{"formula": "monoclinic Ho4Sc2O9", "sg": "C2/m", "xc": "r²SCAN", "volumetric mass density [g/cm3]": 7.80, "E_compound − E_competing phases [meV atom⁻¹]": 30}
{"formula": "hexagonal TiOsSi", "sg": "P63/mmc", "xc": "PBE", "volumetric mass density [g/cm3]": 10.34, "E_compound − E_competing phases [meV atom⁻¹]": 235, "cohesive energy [eV atom⁻¹]": 6.63, "DOS at E_F [per eV per atom]": 0.71}
{"formula": "tetragonal ThRh2B2C", "sg": "I4/mmm", "xc": "r²SCAN", "volumetric mass density [g/cm3]": 10.26, "E_compound − E_competing phases [meV atom⁻¹]": -45, "cohesive energy [eV atom⁻¹]": 6.88, "DOS at E_F [per eV per atom]": 0.18}
{"formula": "orthorhombic CrRuAs", "sg": "Pnma", "xc": "PBE", "volumetric mass density [g/cm3]": 8.57, "E_compound − E_competing phases [meV atom⁻¹]": 51, "cohesive energy [eV atom⁻¹]": 4.76, "DOS at E_F [per eV per atom]": 0.04}
{"formula": "orthorhombic Na2Au2Ge", "sg": "Fdd2", "xc": "r²SCAN", "volumetric mass density [g/cm3]": 7.52, "cohesive energy [eV atom⁻¹]": 2.92, "DOS at E_F [per eV per atom]": 0.04}
{"formula": "CrPd3Zn2", "sg": "P4/mmm", "xc": "PBE", "volumetric mass density [g/cm3]": 9.57, "E_compound − E_competing phases [meV atom⁻¹]": 42, "cohesive energy [eV atom⁻¹]": 3.29, "DOS at E_F [per eV per atom]": 0.65}
{"formula": "triclinic AgCdSi3As5", "sg": "P1", "xc": "r²SCAN", "volumetric mass density [g/cm3]": 4.92, "E_compound − E_competing phases [meV atom⁻¹]": 56, "cohesive energy [eV atom⁻¹]": 3.31}
{"formula": "cubic Fe2TaGa", "sg": "Fm-3m", "xc": "r²SCAN", "volumetric mass density [g/cm3]": 11.30, "cohesive energy [eV atom⁻¹]": 5.18, "DOS at E_F [per eV per atom]": 0.40}